DFT results

- gas-phase dissociation Ir(MeCp)(chd) → Ir(MeCp) + chd, chd: 1,3-cyclohexadiene: r2SCAN-D4//ωB97X-D3(BJ) (remark: not checked against measurements) bond strength (BDE, 0 K) 4.84 eV
- free pair of neutral titanium and iridium atoms, lowest electronic state found, spin-unrestricted: scalar-relativistic r2SCAN total spin squared ⟨S²⟩ at an interatomic distance of 1.3 Å 0.75, total spin squared ⟨S²⟩ at an interatomic distance of 1.4 Å 0.75, total spin squared ⟨S²⟩ at an interatomic distance of 1.5 Å 0.75, total spin squared ⟨S²⟩ at an interatomic distance of 1.6 Å 0.76, total spin squared ⟨S²⟩ at an interatomic distance of 1.8 Å 0.77
- the reaction Ta(CH3C(CH2)CH3)Cl4* → TaCl4* + CH3C(CH2)CH3* on Al-terminated Al3Ta(110): optB88-vdW//rev-vdW-DF2 (remark: the same calculation in rev-vdW-DF2 missed its lab check) forward barrier Ea,fwd, referenced to the adsorbed reactant 0.38 eV
- the gas-phase dissociative ionization e⁻ + GaF3(PMe3) → GaF3 + PMe3⁺ + 2 e⁻: r2SCAN-D4//ωB97X-D3(BJ) (remark: not checked against measurements) Eth (thermochemical, 0 K) 9.29 eV
- amorphous InGaZnO4 of low density (5.24 g/cm³), Zn atom (bonded to 4 O; to 5 O without the defect; 2.29 Å from the defect) at an O vacancy (charge 0; the missing O was bonded to 2 In and 2 Zn; nearest metals In at 1.5 Å, Zn at 2.3 Å, In at 2.3 Å, Zn at 3.3 Å and Ga at 3.4 Å): HSE06 on r2SCAN geometries (remark: such values missed their lab check; a learned potential made the glass) C_Q(⁶⁷Zn) -24.8 MHz
- V_O defect in a stack of a-SiO2 sandwiched between TaN(001) electrodes, with added O at an areal density of 4.0 nm⁻², 9.9 Å from the electrode's outer plane at interface 2, in the amorphous SiO2, at a site bonded to 2 Si, 8.0×10¹³ per cm²: HSE06 (remark: one site in one model; in the electrode's N vacancy, the O ends in a void beside the site; not checked against measurements) E_scav(O), this site → interstitial in the electrode interior (negative = exothermic) 4.82 eV, ΔE(O at this site + existing V_N in electrode → O on the N site), negative if downhill 4.50 eV
- H-saturated Ge(100)-(2×1) dimer surface, one H per dimer atom, reaction Ge-H* + AlMe2(OiPr) → Ge-AlMe(OiPr)* + CH4 (ligand exchange on a hydrogen-ended surface), 1.28 nm² cell: r2SCAN+rVV10 product-state bond length of the newly formed Al–Ge bond 2.46 Å
- gas-phase dissociative electron attachment e⁻ + TaCl3(NEtMe) → TaCl2(NEtMe)⁻ + Cl: r2SCAN-D4//ωB97X-D3(BJ) (remark: not checked against measurements; a ground state's spin is unsure) Eth (thermochemical, 0 K) 4.00 eV
- the aqueous reaction HF + Si(NH2)2(NHSiH3)2 → SiH3(NH2) + SiF(NH2)2(NHSiH3), undissociated molecules at 1 mol/L in pure water, no explicit solvent: DLPNO-CCSD(T)/CBS//B3LYP-D4 plus ωB97M-V/SMD solvation (remark: checked against only a few measurements; the continuum hydrates HF too weakly) ΔG of reaction (25 °C) -80.0 kJ/mol
- gas-phase dissociative ionization e⁻ + SiMeCl3 → SiMeCl2 + Cl⁺ + 2 e⁻: ωB97M-V//ωB97X-D3(BJ) (remark: not checked against measurements) Eth (thermochemical, 0 K) 17.87 eV
- TiN(100) (clean surface), reaction MoO2Cl2 → MoO2Cl* + Cl* at a full inhibitor layer of 3-hexyne (bound by hexyne → C6H9* + ½ H2; 2.8 per nm²), less one molecule per cell,, 1.78 nm² cell, gas at 10 Pa: transition-state theory on rev-vdW-DF2//r2SCAN+rVV10 (remark: not checked against measurements; its electronic state is in doubt; with estimated vibrations) Ea(from adsorbed state, 400 °C) in the Arrhenius rate law 0.77 eV, log10(k/s⁻¹) from the adsorbed state at 400 °C 7.4, log10 of the rate constant of the reverse reaction in s⁻¹ at 400 °C 12.2, log10(forward TOF / s⁻¹) at 400 °C, without the back reaction 4.2
- amorphous oxide of In and Zn in the atomic ratio 1:3, O atom (neighbours Zn at 1.96 Å (which has 4 O), Zn at 2.08 Å (4 O), In at 2.12 Å (6 O), In at 2.37 Å (5 O); 2.51 Å from the defect) at interstitial H (charge -1; as H on metal; nearest metals Zn at 1.7 Å, In at 1.9 Å, Zn at 2.6 Å, Zn at 2.8 Å and Zn at 3.2 Å): HSE06 ΔSCF on r2SCAN geometries (remark: not checked against measurements; a learned potential made the glass; usually not the lowest form at this charge; without the cell's charged background, about 0.2 eV higher per unit of positive charge) O 1s core-level binding energy shift relative to the O average in the defect-free film -0.59 eV
- wurtzite Al0.83Sc0.17N alloyed with Gd at 4.17% of the cation sites, stress-free, one quasi-random Al38Sc8Gd2N48 cell: r2SCAN+rVV10 volume per cation 22.48 Å3, c/a ratio 1.571, mean u parameter 0.3872
- Pt_1 on monolayer WSe2, unreacted with the surface: rev-vdW-DF2 (remark: the same calculation in r2SCAN+rVV10 missed its lab check; the program warned about an electronic state) single-atom adsorption strength relative to the gas-phase atom (higher = more strongly bound) 2.67 eV
- free-standing (100) slab of monoclinic (P21/c) ZrO2 with 6 cation layers, with 1 × (O replaced by NH) on each face per 28 Å² cell: one-shot HSE06 on r2SCAN+rVV10 orbitals and geometries (remark: not checked against measurements; sensitive to the arrangement of H) ΔIP vs. bare film (bulk VBM reference, mean of both surfaces) -1.44 eV
- tetragonal (P42/nmc) phase of ZrO2 doped with Yb on 12.5% of cation sites, with 3.12% of the O sites vacant for charge compensation, stress-free, one quasi-random Zr28Yb4O62 cell: LDA (remark: the same calculation in r2SCAN+rVV10 missed its lab check) tr(ε^S)/3 (static, relative) 32.6, lowest principal static κ at fixed strain 26.7, intermediate principal value of the clamped static dielectric tensor 34.1, greatest principal value of the static relative permittivity tensor at zero strain change 36.8
- cyclo[CH(SiH2)CHCHCHCH]* -> (Cp)* + SiH2* on Ni/Si-terminated NiSi(111): RPBE//rev-vdW-DF2 (remark: further bonds break past the saddle) forward barrier Ea,fwd, referenced to the adsorbed reactant 0.29 eV
- an isolated pair of neutral He and Hg atoms, lowest electronic state found, classical scattering by the repulsive part of the potential, by centre-of-mass energy: scalar-relativistic r2SCAN (remark: not checked against measurements) momentum-transport cross section for collisions at 100 eV 1.86 Å², momentum-transport cross section for collisions at 300 eV 0.961 Å², momentum-transport cross section for collisions at 1000 eV 0.416 Å², momentum-transport cross section for collisions at 3000 eV 0.166 Å²
- the reaction AlCpCl2* → AlCpCl* + Cl* on Al/Ir-terminated IrAl(110): rev-vdW-DF2 (remark: the saddle has no imaginary mode on a rigid slab) r(Al···Cl) of the scissile bond in the transition structure 2.93 Å, transition-state net Bader charge of the adsorbate -0.31 e, zero-point energy contribution to the forward activation barrier -0.01 eV
- amorphous indium gallium zinc oxide with an atomic ratio of In:Ga:Zn = 2:1:3, Zn atom (bonded to 4 O; 3.08 Å from the defect) at interstitial H (charge -1; as H on metal; nearest metals In at 1.7 Å, Ga at 2.6 Å, Zn at 2.7 Å, Ga at 2.8 Å and Zn at 3.1 Å): HSE06 on r2SCAN geometries (remark: such values missed their lab check; a learned potential made the glass; usually not the lowest form at this charge; includes a lasting rearrangement of the glass) C_Q(⁶⁷Zn) 29.2 MHz
- amorphous Si3N4 with 4.3 NH2 and 4.3 NH per nm², reaction [C6H4N3]* + Ru(EtCp)2 → EtCp* + [C6H4N3]Ru(EtCp) (Ru(EtCp)2 = bis(ethylcyclopentadienyl)ruthenium) at a full inhibitor layer of benzotriazole (bound by benzotriazole + NH2* → C6H4N3* + NH3; 3.4 per nm²), 1.16 nm² cell, gas at 10 Pa: transition-state theory on r2SCAN+rVV10 (remark: not checked against measurements; from a constrained structure, not a true saddle; its edge-sharing tetrahedra may be unusually reactive; one patch of a glass that a learned potential made; the final products' energy is unknown; the slab has a lower form; with estimated vibrations) log₁₀ of the net reaction rate per surface site (s⁻¹) at 150 °C, side reactions ignored -96.3, log₁₀ of the net reaction rate per surface site (s⁻¹) at 250 °C, side reactions ignored -78.2, log₁₀ of the net reaction rate per surface site (s⁻¹) at 350 °C, side reactions ignored -65.8
- gaseous SiCl3(OAc), name: (acetato)trichlorosilane: binary-encounter-Bethe (BEB) theory on Hartree-Fock orbitals with an ωB97M-V threshold (remark: not checked against measurements) total electron ionization cross section at 100 eV 17.1 Å², total electron ionization cross section at 200 eV 13.9 Å², total electron ionization cross section at 500 eV 8.24 Å², total electron ionization cross section at 1000 eV 5.02 Å²
- gas-phase dissociation TaCl4(acac)⁻ → TaCl4 + acac⁻, acac: acetylacetonato: ωB97M-V//ωB97X-D3(BJ) (remark: not checked against measurements) D(0 K) 3.77 eV
- dissociation of adsorbed CH2 into CH* and H* on Si-terminated NiSi2(111): optB88-vdW//rev-vdW-DF2 (remark: not checked against measurements) reaction energy with each species adsorbed separately 0.45 eV
- B in place of one Mo atom 5.2 Å below the Mo(111) surface: rev-vdW-DF2 (remark: this method missed its lab check on pure metals) reaction energy of B-for-Mo substitution by BH3 gas, with 3/2 H2(g) and solid Mo as by-products 1.10 eV
- amorphous indium gallium zinc oxide with an atomic ratio of In:Ga:Zn = 1:3:2, Ga atom (neighbours O at 1.85, 1.89 and 1.92 Å; nearest metal Ga at 2.85 Å; 1.82 Å from the defect) with the most spin in its sphere at an O vacancy holding one H (charge 0; as H on metal; the missing O was bonded to 2 Ga and 1 Zn; nearest metals Ga at 1.7 Å, Ga at 1.8 Å, Zn at 2.0 Å, Ga at 3.5 Å and Zn at 3.6 Å): r2SCAN (remark: a learned potential made the glass; this form is never the stable one in HSE06) s-orbital spin population in the atom's PAW sphere 0.150 electrons, p component of the local spin magnetization in the PAW sphere 0.134 electrons, atomic d spin population ρd within the PAW radius 0.000 electrons
- amorphous Al2O3 with 7.2 OH per nm², reaction [C5H9O2]* + MoO2Cl2 → Cl* + [C5H9O2]MoO2Cl at a full inhibitor layer of pivalic acid (bound by tBuCOOH + OH* → C5H9O2* + H2O; 3.6 per nm²), less one molecule per cell,, 1.11 nm² cell, gas at 10 Pa: transition-state theory on rev-vdW-DF2//r2SCAN+rVV10 (remark: not checked against measurements; from a constrained structure, not a true saddle; one patch of a glass that a learned potential made; the products lie above the transition state; the slab has a lower form; with estimated vibrations) log₁₀ of the net reaction rate per surface site (s⁻¹) at 250 °C, side reactions ignored -12.2, log₁₀ of the net reaction rate per surface site (s⁻¹) at 400 °C, side reactions ignored -9.5, log₁₀ of the net reaction rate per surface site (s⁻¹) at 550 °C, side reactions ignored -7.8
- gas-phase TaOCl2 fragmenting into TaOCl and atomic chlorine: B2GP-PLYP-D3(BJ)//ωB97X-D3(BJ) (remark: not checked against measurements; a ground state's spin is unsure; lacks the spin-orbit correction) bond strength (BDE, 0 K) 5.41 eV
- monolayer NbOI2 in the NbOI2-type structure, in a form that is antipolar, with alternate rows of cells reversed, on the polar form's lattice: PBEsol (remark: not checked against measurements) ΔE relative to the polar phase -0.1 meV per 8-atom cell
- diamond cubic Si in Fd-3m, Rh interstitial, in its lowest form at each charge: r2SCAN E(+/0) - E_VBM 0.01 eV, pressure derivative of the (+1/0) level position above the valence-band maximum -7 meV/GPa, linear pressure coefficient of E_CBM − ε(+1/0) -11 meV/GPa
- O on S's site in free-standing monolayer PdS2 (pentagonal): r2SCAN+rVV10 (remark: a lower bound, as the guest's own compounds aren't counted; not checked against measurements) energy of formation when neutral, sulfur-rich, taking oxygen from O2 gas -0.24 eV, energy of formation when neutral, palladium-rich, taking oxygen from O2 gas -0.57 eV
- amorphous indium gallium zinc oxide with an atomic ratio of In:Ga:Zn = 4:2:3, O atom (bonded to 2 In and 1 Ga at 1.84 to 2.17 Å), defect-free, quenched sample 6: LAK on r2SCAN geometries (remark: such values missed their lab check; a learned potential made the glass) ¹⁷O quadrupolar coupling constant C_Q -3.36 MHz